Simulation summary

According to PBE+rVV10L, the Ni_{Rh} defect in IrRhAl4 in I4/mmm (1 in 4) (remark: doubtful: it includes the strain energy of another functional's geometry) has a substitution energy of 0.93 eV.

At the PBE level, Pd5PtGe3(010) in Amm2 (17.3 Å film) shows a work function of 4.49 eV.

At the MS2 level, zinc-blende cadmium(II) selenide(110) (8.8 Å film) shows an ionization energy of 5.88 eV. In experiments on CdSe (phase not stated), the ionisation energy is 6.62 eV (single crystal, (110) face, 1x1 surface).

At the PBEsol level, Zn5SSe3Te(010) in Imm2 (8.0 Å film) shows an ionization energy of 5.28 eV.